{"formula": "trigonal MgGeZnSe₃", "sg": "No. 156", "xc": "r2SCAN", "formation energy per atom [eV atom⁻¹]": -0.69}
{"formula": "monoclinic Ga₂Al₃BAs₆", "sg": "No. 8", "xc": "PET-OMAD-S (machine-learned potential)", "formation energy per atom [eV atom⁻¹]": -0.23}
{"formula": "trigonal AuCuIn₂Sn₄", "sg": "No. 156", "xc": "PET-MAD-S 1.6 (machine-learned potential)", "formation energy per atom [eV atom⁻¹]": 0.02}
{"formula": "monoclinic AlGaSSe₂", "sg": "No. 9", "xc": "WC", "remark": "doubtful: it includes the strain energy of another functional's geometry", "formation energy per atom [eV atom⁻¹]": -0.76}
{"formula": "cubic Nb₇Ni", "sg": "No. 229", "xc": "PET-OMat-S (machine-learned potential)", "formation energy per atom [eV atom⁻¹]": -0.01}
{"formula": "CaO6Br2", "sg": "C2/c", "experiment": "CaO6Br2 (phase not stated): formation enthalpy = -163.9 kcal/mol (298 K)", "xc": "PBEsol", "formation energy per atom [eV atom⁻¹]": -0.77}
{"formula": "orthorhombic Fe₅Ga₃", "sg": "No. 65", "xc": "LDA", "remark": "doubtful: it includes the strain energy of another functional's geometry", "formation energy per atom [eV atom⁻¹]": -0.13}
{"formula": "hexagonal TiIrGe", "sg": "No. 189", "xc": "TM", "formation energy per atom [eV atom⁻¹]": -0.78}
{"formula": "CdSn2Se3", "sg": "Immm", "xc": "PET-OMat-S (machine-learned potential)", "formation energy per atom [eV atom⁻¹]": -0.45}
{"formula": "Cd2Hg2ZnTe5", "sg": "I-4m2", "xc": "AM05", "formation energy per atom [eV atom⁻¹]": -0.27}
{"formula": "orthorhombic NbAlCo₂", "sg": "No. 38", "xc": "RPA@r2SCAN", "remark": "doubtful: it includes the strain energy of another functional's geometry", "formation energy per atom [eV atom⁻¹]": -0.19}
{"formula": "rhombohedral Sr₂Cu₂Al", "sg": "No. 166", "xc": "LDA", "remark": "doubtful: it includes the strain energy of another functional's geometry", "formation energy per atom [eV atom⁻¹]": -0.16}
{"formula": "Ba2SnTiO6", "sg": "P4/mmm", "case": "started as Pmm2", "xc": "SCAN", "formation energy per atom [eV atom⁻¹]": -3.00}
{"formula": "trigonal TaVN₂", "sg": "No. 164", "xc": "LAK", "remark": "doubtful: it includes the strain energy of another functional's geometry", "formation energy per atom [eV atom⁻¹]": -0.99}
{"formula": "monoclinic Mg₄Te₂I₃Br", "sg": "No. 8", "xc": "PBEsol+D3", "formation energy per atom [eV atom⁻¹]": -1.39}
{"formula": "rhombohedral Rb₂K₂ZnP₂", "sg": "No. 166", "xc": "PBEsol+D3", "formation energy per atom [eV atom⁻¹]": -0.40}
{"formula": "BiHBrI", "sg": "P3m1", "xc": "rev-vdW-DF2", "formation energy per atom [eV atom⁻¹]": -0.40}
{"formula": "AgAlSiTe2Se2", "sg": "C2", "case": "C2 order with 33% unlike pairs", "xc": "r2SCAN", "formation energy per atom [eV atom⁻¹]": -0.43}
{"formula": "tetragonal Nb₃Mn₂Ag", "sg": "No. 123", "xc": "RPA@r2SCAN", "remark": "doubtful: it includes the strain energy of another functional's geometry", "formation energy per atom [eV atom⁻¹]": 0.07}
{"formula": "orthorhombic CdSr₂RhO₅", "sg": "No. 71", "xc": "LDA", "formation energy per atom [eV atom⁻¹]": -2.03}
{"formula": "Sn4C3O", "sg": "R-3m", "xc": "TM", "remark": "doubtful: it includes the strain energy of another functional's geometry", "formation energy per atom [eV atom⁻¹]": 0.50}
{"formula": "Li2ZnGeS4", "sg": "Pmn21", "xc": "r2SCAN", "formation energy per atom [eV atom⁻¹]": -1.05}
{"formula": "cubic Cd₃PbTe₄", "sg": "No. 221", "xc": "optB88-vdW", "remark": "doubtful: it includes the strain energy of another functional's geometry", "formation energy per atom [eV atom⁻¹]": -0.30}
{"formula": "BeZn5S5Se", "sg": "P3m1", "xc": "HSE06", "remark": "doubtful: it includes the strain energy of another functional's geometry", "formation energy per atom [eV atom⁻¹]": -0.92}
{"formula": "monoclinic V₅Al", "sg": "No. 12", "xc": "HSE06", "formation energy per atom [eV atom⁻¹]": -0.14}
{"formula": "trigonal Ge₂Ga₂Te₅", "sg": "No. 164", "xc": "LDA", "remark": "doubtful: it includes the strain energy of another functional's geometry", "formation energy per atom [eV atom⁻¹]": -0.13}
{"formula": "tetragonal Zr₂WAu", "sg": "No. 123", "xc": "RPA@r2SCAN", "formation energy per atom [eV atom⁻¹]": -0.22}
{"formula": "cubic MgMnIrPt", "sg": "No. 216", "xc": "PBEsol", "remark": "not the ground state", "formation energy per atom [eV atom⁻¹]": -0.31}
{"formula": "rhombohedral Sn₄GeTe₅", "sg": "No. 166", "xc": "optB88-vdW", "remark": "doubtful: it includes the strain energy of another functional's geometry", "formation energy per atom [eV atom⁻¹]": -0.28}
{"formula": "monoclinic FePd₂PtNi₄", "sg": "No. 10", "xc": "r2SCAN", "formation energy per atom [eV atom⁻¹]": -0.07}
{"formula": "orthorhombic Be₈HfTa₃", "sg": "No. 69", "xc": "r2SCAN", "formation energy per atom [eV atom⁻¹]": -0.22}
{"formula": "rhombohedral Rb₄BeAsP", "sg": "No. 160", "xc": "r2SCAN", "formation energy per atom [eV atom⁻¹]": -0.51}